Calculated properties

Task: estimate the r2SCAN result for Sr₂CuRhO₅ in Cmc2₁, no. 36.
Answer: ΔE_hull 87 meV per atom, cohesive energy of the solid 4.84 eV atom⁻¹ and theoretical density 6.02 g/cm³

Task: estimate the r2SCAN+rVV10 result for AgBi in P21/m.
Answer: width of the energy range where the principal components of Re ε differ in sign 0.00 eV and mean imaginary dielectric constant ε₂ due to interband transitions at wavelengths of 800 to 2500 nm 32